Simulation summary

We ran PBEsol (partly with r2SCAN force constants) + T-matrix and Boltzmann transport on Sb_Ga in GaP (charge state +2, free-carrier scattering neglected, defect concentration 1 × 10²⁰ cm⁻³) (remark: the same calculation in r2SCAN missed its lab check on dopants that give free carriers; the defect's scattering is probably a little low) and found that its lattice thermal conductivity κL at 300 K for a boundary mean free path of 20 nm is 6.65 W/m·K, its lattice thermal conductivity κL at 300 K for a boundary mean free path of 100 nm is 15.2 W/m·K and its lattice thermal conductivity κL at 300 K for a boundary mean free path of 1000 nm is 32.4 W/m·K.
We ran harmonic transition-state theory on rev-vdW-DF2 on the reaction CH₃C(CH)C(CH₂)CH₃* → CH₃C(C)C(CH₂)CH₃* + H* on Ru/Si-terminated CsCl-type RuSi(110) (remark: this method missed its lab check on barriers) and found that its 200 °C forward rate constant, log10(k/s⁻¹) is 9.3, its 300 °C forward rate constant, log10(k/s⁻¹) is 10.2, its 400 °C forward rate constant, log10(k/s⁻¹) is 10.8 and its log10 of the reverse rate coefficient in s⁻¹ per surface site at 300 °C, for unit coverages of the reacting species is 10.4.
When MoO2Cl2 adsorbed on (0001)-oriented wurtzite ZnO with a hydroxyl-terminated surface carrying 5.6 bridged OH groups/nm² (1.08 nm² supercell, gas pressure 10 Pa) is calculated with transition-state theory on ωB97M-V//r2SCAN+rVV10 (remark: not checked against measurements; includes a rearrangement of the surface; the polar slab has an unscreened field), the log₁₀ of the equilibrium fractional surface coverage of the undissociated molecule at 250 °C, reactions excluded is 0.0.
When Ti-site Au in amorphous Ti₄₂Si₈N₅₀ (sample mean, one value per site) is calculated with RPBE on r2SCAN geometries (remark: not checked against measurements; a learned potential made the glass; some hops differ from the host atom's; some hops don't start from their lowest state; other atoms move most in some hops; sites were chosen for an easy hop of the host's atom), the excess activation energy of vacancy-mediated hopping over Ti's own (hop barrier difference less vacancy binding) is -0.72 eV.
When Zn incorporated on the B sublattice in Al₇BN₈ (Cm, no. 8) (ordered alloy, chemical potentials referenced to the elemental phases) is calculated with rev-vdW-DF2 with HSE06 band edges (remark: not converged with the cell's size; not checked against measurements), the formation energy with the Fermi level at midgap is 0.45 eV and the most stable charge state with the Fermi level at midgap is -1 e.
We ran r2SCAN+rVV10 on the removal of one surface atom as IrCl(g) on Ir(111), with a quarter layer of O in fcc hollows (2×2), after adsorbing 3.9 Cl per nm² (1.02 nm² supercell) (remark: not checked against measurements; an upper bound) and found that its E_rem, lowest value among the sites found, any ligands sourced from the surface is 7.87 eV.
We ran HSE06 ΔSCF on r2SCAN+rVV10 geometries on a C atom (bonded to 2 H and 2 C; 3.0 Å above the adsorbate-free surface's top heavy atom) of intact adsorbed BuSH on clean (100) surface of silicon with p(2×2) ordering of buckled dimers (surface coverage 0.85 nm⁻²) (remark: its lab check passed, but had no case like this) and found that its binding energy Eb of the carbon 1s level with respect to the vacuum level of the surface without adsorbates (calibrated to one measured line) is 290.49 eV.
We ran RPBE on r2SCAN+rVV10 geometries on Li adatom on free-standing graphene with a divacancy having 4 edge C atoms substituted by O (remark: the same calculation in r2SCAN+rVV10 missed its lab check) and found that its binding energy at the global-minimum site with respect to the free atom, positive if bound is 2.25 eV and its energy relative to an adatom on the pristine sheet at its deepest site is -1.22 eV.
When an ordered monolayer of the thiol C11H24S (R-SH → RS* + ½ H2, R = undecyl) on bare Mo(110) (3.58 molecules per nm², 1 per cell) is calculated with rev-vdW-DF2, the number of tail bonds in the gauche conformation is 0 per cell, the average number of molecule–surface bonds is 3 per molecule and the average adsorbate–substrate bond length d(S–Mo) is 2.47 angstrom.
When a bilayer of WSSe (Se-W-S from the bottom) on WSe2 sliding from AbA BaB to AbA CbC stacking (sites lettered from the bottom, anions in capitals, strained to a common lattice) is calculated with DFT-LDA (remark: not checked against measurements), the ideal interlayer shear strength for sliding from AbA BaB stacking is 877 MPa.
We ran transition-state theory on r2SCAN+rVV10 on the etch step (*N)2(*NH)SnF + HF(g) → (*N)2SnF2···*NH2 (HF adding across the Sn-N back bond (to *NH); Sn in place of the reacting Si atom) on β-Si₃N₄(0001) with a mixed termination of 6.0 NH₂ nm⁻² and 6.0 NH nm⁻² (cell area 1.50 nm²) (remark: this method missed its lab check on barriers; the saddle may be that of another motion) and found that its base-10 logarithm of the reaction rate in s⁻¹ per unoccupied site, starting from the gaseous reactant at 1 Torr and 250 °C is 3.0, its base-10 logarithm of the reaction rate in s⁻¹ per unoccupied site, starting from the gaseous reactant at 1 Torr and 600 °C is 2.7, its log10 of the forward rate constant (s⁻¹) at 25 °C, starting from the adsorbed reactant is 0.6, its log10 of the forward rate constant (s⁻¹) at 250 °C, starting from the adsorbed reactant is 5.6 and its log10 of the forward rate constant (s⁻¹) at 600 °C, starting from the adsorbed reactant is 8.2.
We ran ωB97X-D3(BJ) on gaseous Mo(EtCp)H2 (name: (ethylcyclopentadienyl)dihydridomolybdenum) and found that its Hirshfeld partial charge on molybdenum is 0.40 e, its sum of Hirshfeld atomic charges over the ethylcyclopentadienyl ligand is 0.00 e, its Hirshfeld charge on each terminal H atom bonded to the central Mo is -0.20 e, its Hirshfeld spin population on the Mo atom is 2.67, its Hirshfeld spin population on the ethylcyclopentadienyl ligand is 0.25 and its Hirshfeld spin density on each terminal H of the central Mo atom is 0.04.
When the product complex of the gas-phase reaction Ru(C2H5)Cp(CO)2 + Si(NH2)4 → Ru(NHSi(NH2)3)(C2H5)(CO)2 + CpH (singlet; second reactant: a molecular model of an amino group; surface modeled: silicon nitride) is calculated with ωB97X-D3(BJ), the entropy with respect to the infinitely separated reactants (298 K, 1 bar) is -179.1 J/(mol K), the internuclear distance R(Ru–N) of the additional bond between the two reactant fragments is 2.18 angstrom, the Mayer bond order (MBO) of the additional Ru–N bond linking the reactants is 0.39 and the overall charge on the first reactant's atoms by Hirshfeld (stockholder) partitioning is 0.11 e.
When an O atom (neighbours Ga at 1.80 Å (which has 4 O), Ga at 1.92 Å (5 O), In at 2.05 Å (6 O); 3.41 Å from the defect) at an O vacancy (charge +2; the missing O was bonded to 2 Ga and 1 Zn; nearest metals Ga at 2.3 Å, Zn at 2.6 Å, Ga at 3.0 Å, Ga at 3.4 Å and Zn at 3.4 Å) in amorphous InGaZnO4 (1 eV broadening, energy scale calibrated to ZnO's measured peak) is calculated with r2SCAN with half a core hole (remark: not checked against measurements; a learned potential made the glass), the O K-edge XANES peak height (absolute cross section, peak 1 of 2) is 0.96 Mb and the cross section at the 2nd of 2 maxima in the O K-edge NEXAFS is 1.29 Mb.
When dissociation of adsorbed AlHI₂ into adsorbed AlHI and an adsorbed I atom on Al-terminated γ-TiAl(110) is calculated with rev-vdW-DF2, the Al-I bond length in the transition state (breaking bond) is 3.46 angstrom, the imaginary frequency of the transition state (magnitude, rigid slab) is 31 cm-1, the net Bader charge on the adsorbate in the activated complex is -1.42 e and the zero-point energy contribution to the forward activation barrier is -0.01 eV.
We ran CCSD(T)//ωB97X-D3(BJ) on the reaction GeH₃(SH)(g) + e⁻ → GeH₂(SH)(g) + H⁻(g) (remark: not checked against measurements) and found that its thermochemical threshold at 0 K is 2.76 eV.
We ran PBE0-D3(BJ)//ωB97X-D3(BJ) on gaseous LaCl2(NMe2) (name: dichloro(dimethylamido)lanthanum) (remark: not checked against measurements) and found that its vertical IE is 8.27 eV, its IE_ad is 7.50 eV, its electron affinity at the fixed neutral geometry is 0.90 eV, its adiabatic electron affinity (AEA) is 0.98 eV and its anion vertical detachment energy is 1.11 eV.
When As_Nb in B-Nb₂O₅ (C2/c) is calculated with DD-RSH-CAM, the shortest As–O bond length, q = +4 is 1.70 angstrom, the distance of the As atom from the lattice site, charge +4 is 0.37 angstrom, the shortest As–O bond length, q = +3 is 1.65 angstrom, the distance of the As atom from the lattice site, charge +3 is 0.84 angstrom, the shortest As–O bond length, q = +1 is 1.79 angstrom and the distance of the As atom from the lattice site, charge +1 is 0.29 angstrom.
When the reaction Ru(tmm)(CO)3 → Ru(tmm)(CO)2* + CO* (Ru(tmm)(CO)3 = tricarbonyl(trimethylenemethane)ruthenium) at a full inhibitor layer of benzotriazole (bound by benzotriazole → C6H4N3* + ½ H2; 5.0 per nm²), less one molecule per cell, on bare TiN(100) (1.78 nm² cell, gas at 10 Pa) is calculated with transition-state theory on optB88-vdW//r2SCAN+rVV10 (remark: not checked against measurements; a higher saddle may lie on the way; from a constrained structure, not a true saddle; with estimated vibrations), the Arrhenius activation energy at 250 °C, relative to the adsorbed state is 3.08 eV, the log10 k_fwd (k_fwd in s⁻¹, adsorbed reactant) at 250 °C is -18.4, the base-10 logarithm of the reverse rate coefficient in s⁻¹ at 250 °C is 0.3 and the log10 of the forward turnover frequency in s⁻¹ at 250 °C, neglecting the reverse reaction is -27.4.
When the solution-phase oxidation by HO₂⁻ of the Si–Si linkage in Si(OH)F₂–SiH₃ (a cluster mimicking silicon, with water as solvent) (3 additional explicit water molecules, 1 M etchant, stepwise oxidation) is calculated with ωB97M-V/SMD//B3LYP-D4 (remark: this method missed its lab check), the relative Gibbs energy of the pre-reactive complex (25 °C, separated reactants as zero) is -28.1 kJ/mol, the ΔG(separated reactants → TS1) for Si-O formation with 2 H transfers at 25 °C is 6.8 kJ/mol, the ΔG(separated reactants → intermediate adduct) at 25 °C is -39.8 kJ/mol, the TS2 free energy relative to the sum of the isolated reactants (Si-O forms as Si-Si and O-O break with H transfer, T = 25 °C) is -9.0 kJ/mol and the relative Gibbs energy of the post-reaction complex (25 °C, separated reactants as zero) is -591.2 kJ/mol.
We ran optB88-vdW//rev-vdW-DF2 on the reaction Ru(dmpd)2(g) + 14 NH3(g) → Ru(s) + 14 HCN(g) + 25 H2(g) (dmpd: 2,4-dimethylpentadienyl) (remark: this method missed its lab check, putting depositions too far uphill) and found that its ΔE_rxn (electronic) is 29.41 eV, its free energy change of the reaction at 200 °C, 1 bar of each gas is 8.29 eV, its free energy change of the reaction at 300 °C, 1 bar of each gas is 5.08 eV and its free energy change of the reaction at 400 °C, 1 bar of each gas is 1.81 eV.
When the Fe(CO)₃⁻ + F dissociation channel of electron attachment to an isolated FeF(CO)₃ molecule is calculated with r2SCAN-D4//ωB97X-D3(BJ) (remark: not checked against measurements; a ground state's spin is unsure), the thermochemical threshold at 0 K is 2.27 eV.
When dissociative electron capture by gaseous ScI₂(OH) to form the ScI₂⁻ anion and neutral OH is calculated with PBE0-D3(BJ)//ωB97X-D3(BJ) (remark: not checked against measurements), the thermochemical threshold at 0 K is 3.70 eV.
When the reaction Si-O + HF → Si-F + H-O of one molecule with one Si-O bond in amorphous Hf2Si2O5N2 (at one 1.6 Å bond picked for a low transition state, with the attacked Si bonded to 3 O and 1 N, and the leaving O to 1 Si and 1 Hf at an angle of 137° to the bond) is calculated with r2SCAN on r2SCAN+rVV10 geometries (remark: barely checked against measurements; a learned potential made the glass; other bonds change too; probably about 0.2 eV too low, to judge by coupled cluster on molecules; the search is unsure in glasses with a metal; the highest of 2 saddles; the attacked bond doesn't fully break), the ETS (vs. free gas + empty glass) is -0.33 eV.